HSE06 on r2SCAN+rVV10 geometries gives wurtzite Al0.75Sc0.25N with 8.33% La on the cation sublattice ((0001) film, -1% biaxial strain, one Al32Sc12La4N48 SQS, lowest-barrier unconstrained switching path found, 48 f.u.) (remark: not checked against measurements) a ΔEsw (switching barrier) of 57.4 meV per formula unit.